Within optB88-vdW//rev-vdW-DF2, C2H5 adsorbed on Ir(111) precovered with 1.9 (Cp) per nm² (1.61 nm² cell) (remark: the same calculation in rev-vdW-DF2 missed its lab check on clean surfaces; the layer has a lower arrangement that the search missed; the clean surface's cell may differ in width) is found to have a change in adsorption energy from the clean surface (positive if weaker) of -0.05 eV.
Within RPBE//rev-vdW-DF2, MeCp-precovered Rh(211) (1.7 ligands/nm²) with adsorbed H₂O (1.78 nm² of surface per periodic cell) (remark: the same calculation in rev-vdW-DF2 missed its lab check on clean surfaces; the layer rearranges into a lower form than its reference; the clean surface's cell may differ in width) is found to have a change in adsorption energy from the clean surface (positive if weaker) of 0.17 eV.